- KZnBi2 (space group No. 139): DFT (r2SCAN) D_calc 6.49 g/cc, cohesive energy (E_coh) 1.95 eV atom⁻¹, density of states at the Fermi level 0.31 per eV per atom